DFT results

compound  symmetry  functional  cell volume per atom [Å³/atom]
Ba3InN3  P63/m  DFT-PBEsol  23.2
ordered Sr0.5Ca0.5PdAu4  No. 44  PET-OMat-S (machine-learned potential)  20.9
TaZrSi  No. 139  DFT-HSE06  17.5
MgYNi2Ga2  P-3m1  DFT-PBEsol  16.2